Computed values

[DFT-LDA] CdZnSeTe (space group R3m), neutral Zn-on-Te antisite, 28-atom cell: net spin moment of the cell = 0.000 μB, largest spin moment on one atom = 0.000 μB
[DFT-LDA] cubic MnZn intermetallic (space group Pm-3m), (110) slab, 6.2 Å thick film (remark: doubtful: it includes the strain energy of another functional's geometry): surface energy = 2.17 J/m²
[DFT-LDA] rhombohedral Ga3Al2PAs4 (space group R3m), S replacing As (site 4 of 4), S doping level: 25% (remark: doubtful): net spin moment of the cell = 0.005 μB, largest spin moment on one atom = 0.001 μB
[r²SCAN] trigonal Ge5Si (space group P3m1), P replacing Si (site 2 of 2), 1/6 substitution: substitution energy = 0.56 eV
[TPSS] Ta3Nb3C4N2 (space group Pm): density of states within about 0.4 eV of the Fermi level = 0.427 states/eV per atom
[GGA-PBE] hexagonal hafnium nitride (HfN) (space group P63/mmc), (10-10) slab, 13.6 Å thick film: mean distance to the nearest neighbour = 2.241 Å, distance between the film's outermost nuclei = 12.32 Å, shortest distance between two atoms = 2.185 Å
[r²SCAN] trigonal gallium aluminum arsenide (Ga5AlAs6) (space group P3m1), neutral Al on the As site (site 2 of 6), 36-atom supercell, referenced to the pure elements: formation energy = 2.78 eV
[GGA-PBE] delta-TiH2 (space group Fm-3m), (111) slab, 12.8 Å thick film: surface energy = 1.30 J/m²
[PBE+D3(BJ)] hexagonal Ga2TeSe (space group P63mc), Zn replacing Ga (next to 1 Ga and 3 Te), 1/16 substitution (remark: doubtful: the moment doesn't fit the electron count, so bands are partly filled on this k-mesh): net spin moment of the cell = 0.748 μB, largest spin moment on one atom = 0.044 μB
[MACE-MPA-0 (machine-learned potential)] orthorhombic indium gallium nitride (InGa3N4) (space group Amm2), neutral interstitial H atom, -0.5% biaxial strain in the (010) plane (cubic {110}), 32-atom supercell, referenced to the pure elements: formation energy = 0.77 eV
[GGA-PBEsol] trigonal copper zinc oxide (CuZnO2) (space group P3m1), (11-20) slab, 6.4 Å thick film: surface energy = 0.89 J/m²
[GGA-PBE] tetragonal strontium hafnium titanium oxide (Sr2HfTiO6) (space group I4/m) (remark: doubtful): electron effective mass = 0.77 electron masses
[MS2] rhombohedral indium gallium selenide (InGaSe2) (space group R3m), nanosheet, 3-layer slab (remark: doubtful): electron affinity = 4.81 eV
[DFT-LDA] rhombohedral indium gallium aluminum oxide (InGaAl2O6) (space group R3): computed band gap = 3.00 eV
[GGA-PBE] monoclinic YInSc2Ga2N6 (space group C2): hole mass (harmonic mean over directions) = 0.437 m_e
[GGA-PBE] cubic MgLuLi2 intermetallic (space group Fm-3m), (110) slab, 5.0 Å thick film: mean distance to the nearest neighbour = 3.126 Å, distance between the film's outermost nuclei = 4.107 Å, shortest distance between two atoms = 3.124 Å